compound & system & functional & remark & net Bader charge of the iridium atom in the ground state [e] & Bader charge on core-ionised Ir, counting the hole's positive charge [e] \\
\hline
p(2×2)-O/Ir(111) (0.25 ML, fcc hollow) & surface Ir atom (bonded to 9 Ir, and to Br of the adsorbate; 1.2 Å below the adsorbate-free surface's top heavy atom; one of 2 alike) beside intact adsorbed SiBr4, at a coverage of 0.98/nm² & r²SCAN on r²SCAN+rVV10 geometries & at best metastable, as a reacted form is lower & 0.03 & -0.13 \\